formula & space group & system & functional & remark & result & experiment \\
\hline
CrSi₂ (chromium disilicide) & Fddd & +2.25% shear strain between [010] and [100] & TASK & - & strong-absorption edge at α = 10 × 10⁴ cm⁻¹ 1.125 eV; power reflection coefficient at 589 nm 51.00 %; n at 589 nm 4.862; extinction coefficient k at 589 nm 2.308; n at 193 nm 2.978; extinction coefficient k at 193 nm 3.275 & CrSi2 (P6222): refractive index = 5.697 (at 13776 nm, polycrystalline film) \\
HfPdFeGa & F-43m & - & hybrid DFT (HSE06) & not the ground state & calculated energy band gap 0.00 eV & - \\